| compound | symmetry | method | remark | result |
|---|---|---|---|---|
| MnBO3 | R-3c, no. 167 | r2SCAN meta-GGA | - | density 4.209 g/cm³; mean distance to the nearest neighbour 1.510 Å; lattice constant a 4.620 Å; lattice constant c 14.57 Å; mean distance from the Mn site to its 6 nearest neighbours 2.029 Å |
| Mn3Fe6Ni4Pd2 | P-1, no. 2 | DFT (PBEsol) | doubtful | density 9.535 g/cm³; mean distance to the nearest neighbour 2.445 Å; lattice constant a 4.303 Å; lattice constant b 4.312 Å; lattice constant c 10.37 Å; mean distance from the Pd site to its 12 nearest neighbours 2.533 Å |